First-principles data

With r2SCAN+rVV10, we obtain for Cd3ZnSe4(102) surface (#121) a surface energy γ of 0.49 J m⁻².
With r2SCAN, we obtain for HfRhGe(013) surface (#62) a surface energy γ of 1.91 J m⁻².
Calculations on W3Cr5(010) surface (#38) (spin-paired calculation) with PBEsol yield a surface energy γ of 3.39 J m⁻².
Calculations on the (011) surface of YbAu3 (Pmmn) with r2SCAN+rVV10 yield a surface energy γ of 1.25 J m⁻².
With r2SCAN, we obtain for the (101) surface of SmAlGe2O7 (P21/c) a surface energy γ of 1.09 J m⁻².
Calculations on the (01-1) surface of Mn6Fe7 (P-1) with r2SCAN yield a surface energy γ of 2.17 J m⁻².
Calculations on Sc3Ni2Si3(010) surface (#63) (spin-paired calculation) with r2SCAN yield a surface energy γ of 1.31 J m⁻².
Calculations on MgNbN2(10-14) surface (#194) with r2SCAN yield a surface energy γ of 2.21 J m⁻².
Calculations on Co14Au(100) surface (#136) with r2SCAN yield a surface energy γ of 2.03 J m⁻².
With r2SCAN+rVV10, we obtain for BaSm2Se4(100) surface (#62) a surface energy γ of 0.66 J m⁻².
Calculations on double perovskite Sr2InTaO6(10-1) surface with r2SCAN yield a surface energy γ of 1.35 J m⁻².
With r2SCAN, we obtain for K8LiAg7Bi8Cl40(11-2) surface (#5) a surface energy γ of 0.12 J m⁻².